MS-B86bl predicts that the neutral magnesium vacancy (VMg) (next to 1 S and 3 Te) in Mg<sub>2</sub>Zn<sub>2</sub>S<sub>3</sub>Te [P3m1, no. 156] (32-atom simulation cell) has a calculated HOMO-LUMO gap of 0.000 eV.
r2SCAN predicts that SrCaPdGa [C2, no. 5] has a near-Fermi-level density of states (DOS, window half-width ≈ 0.4 eV) of 0.585 states/eV per atom.
GAM predicts that the (110) surface of MnRhCoZn [F-43m] (8.2 Å film) has a total magnetic moment per atom of 1.45 μB per atom.
r2SCAN gives the neutral titanium vacancy (VTi) (13-fold site) in Ti<sub>6</sub>CoGa<sub>2</sub> [P-62m, no. 189] (pure-element reservoirs, 27-atom supercell) an energy of formation of 2.69 eV.